When electron transport in Ba2 In1 Sb1 Se5 [Cmc2_1] is calculated with HSE06 + SOC, the highest power factor over relaxation time (300 K) is 8.5 ×10¹⁰ W/(m K² s), the highest power factor over relaxation time (600 K) is 20 ×10¹⁰ W/(m K² s) and the highest power factor over relaxation time (900 K) is 31 ×10¹⁰ W/(m K² s). We ran r2SCAN + SOC on holes in the valence band of Ti2TlC MAX phase (remark: The undoped crystal's own electrons and holes change the coefficient by 10 μV/K or more up to 10²¹ per cm³ at 300 K, up to 10²¹ at 600 K and up to 10²¹ at 900 K, and the second set's often at heavier doping and lower temperature too. Those values hang on the overlap, and on giving electrons and holes the same relaxation time. r2SCAN can close a real gap. HSE06 gives these bands no gap) and found that its highest power factor over relaxation time (300 K) is 3.9 ×10¹⁰ W/(m K² s), its highest power factor over relaxation time (600 K) is 12 ×10¹⁰ W/(m K² s) and its highest power factor over relaxation time (900 K) is 22 ×10¹⁰ W/(m K² s). When electron transport in Br6 Ca1 Rb4 [R-3c] is calculated with r2SCAN + SOC, the highest power factor over relaxation time (300 K) is 2.5 ×10¹⁰ W/(m K² s), the highest power factor over relaxation time (600 K) is 6.9 ×10¹⁰ W/(m K² s) and the highest power factor over relaxation time (900 K) is 12 ×10¹⁰ W/(m K² s). We ran HSE06 + SOC on holes in ZnIn2SnP4 [I-42m] and found that its highest power factor over relaxation time (with a coefficient of at least 100 microvolt per K, 300 K) is 13 ×10¹⁰ W/(m K² s). We ran r2SCAN + SOC on electron transport in Cd1 Ga4 Sb4 Se1 [R3m] (remark: The undoped crystal's own electrons and holes change the coefficient by 10 μV/K or more up to 10¹⁸ per cm³ at 600 K and up to 10¹⁸ at 900 K, and the second set's often at heavier doping and lower temperature too. Those values hang on the gap, and on giving electrons and holes the same relaxation time. r2SCAN usually makes a gap too narrow. HSE06 gives these bands a gap of 0.60 eV) and found that its highest power factor over relaxation time (300 K) is 9.0 ×10¹⁰ W/(m K² s), its highest power factor over relaxation time (600 K) is 30 ×10¹⁰ W/(m K² s) and its highest power factor over relaxation time (900 K) is 57 ×10¹⁰ W/(m K² s). When holes in the valence band of Ge2 K2 O7 Zr1 [C2/c] is calculated with HSE06 + SOC, the highest power factor over relaxation time (300 K) is 10 ×10¹⁰ W/(m K² s), the highest power factor over relaxation time (600 K) is 15 ×10¹⁰ W/(m K² s) and the highest power factor over relaxation time (900 K) is 17 ×10¹⁰ W/(m K² s). When electrons in DyAgTe2 [P-421m] is calculated with HSE06 hybrid DFT, the highest power factor over relaxation time (with a coefficient of at least 100 microvolt per K, 300 K) is 8.5 ×10¹⁰ W/(m K² s) and the highest power factor over relaxation time (with a coefficient of at least 100 microvolt per K, 600 K) is 34 ×10¹⁰ W/(m K² s). We ran HSE06 + SOC on holes in C16H6O8Pb2 [C2/m] and found that its highest power factor over relaxation time (300 K) is 8.8 ×10¹⁰ W/(m K² s), its highest power factor over relaxation time (600 K) is 13 ×10¹⁰ W/(m K² s) and its highest power factor over relaxation time (900 K) is 15 ×10¹⁰ W/(m K² s). When holes in RuAsP [Pmn21] is calculated with HSE06 + SOC, the highest power factor over relaxation time (300 K) is 27 ×10¹⁰ W/(m K² s), the highest power factor over relaxation time (600 K) is 77 ×10¹⁰ W/(m K² s) and the highest power factor over relaxation time (900 K) is 120 ×10¹⁰ W/(m K² s). When electron transport in beta-ZnB4O7 is calculated with r2SCAN + SOC, the highest power factor over relaxation time (300 K) is 3.5 ×10¹⁰ W/(m K² s), the highest power factor over relaxation time (600 K) is 9.4 ×10¹⁰ W/(m K² s) and the highest power factor over relaxation time (900 K) is 19 ×10¹⁰ W/(m K² s). We ran r2SCAN + SOC on electrons in antifluorite Mg2Sn [Fm-3m] (remark: The undoped crystal's own electrons and holes change the coefficient by 10 μV/K or more up to 10¹⁹ per cm³ at 300 K, up to 10²⁰ at 600 K and up to 10²⁰ at 900 K, and the second set's often at heavier doping and lower temperature too. Those values hang on the gap, and on giving electrons and holes the same relaxation time. r2SCAN usually makes a gap too narrow. HSE06 gives these bands a gap of 0.03 eV) and found that its highest power factor over relaxation time (300 K) is 18 ×10¹⁰ W/(m K² s), its highest power factor over relaxation time (600 K) is 63 ×10¹⁰ W/(m K² s) and its highest power factor over relaxation time (900 K) is 120 ×10¹⁰ W/(m K² s). We ran r2SCAN + SOC on holes in the valence band of ordered ZnSe0.75S0.25 [P-43m] and found that its highest power factor over relaxation time (with a coefficient of at least 100 microvolt per K, 300 K) is 7.4 ×10¹⁰ W/(m K² s).